First-principles data

| compound | space group | method | absorption cross section per unit volume of a small sphere in water from 400 to 700 nm [μm²/μm³] | absorption cross section per unit volume of a small sphere in water from 700 to 1350 nm [μm²/μm³] |
|---|---|---|---|---|
| Cu6Zn8Ge | R-3 | r2SCAN | 16 | 3.5 |
| tetragonal ScIr4Al3 | P4/mmm | r2SCAN | 12 | 6.9 |
| tetragonal YPd2Zn9 | I41/amd | r2SCAN | 16 | 4.1 |
| monoclinic Sn5As4Se | C2/m | r2SCAN | 8.2 | 5.2 |